1. HgHfPd in P4/nmm, at the lattice parameters of MgHfPd: r2SCAN electronic density of states near the Fermi level (within about 0.2 eV) 0.461 states/eV per atom
2. CaAg2As2 in P-3m1: HSE12 electronic density of states near the Fermi level (within about 0.2 eV) 0.384 states/eV per atom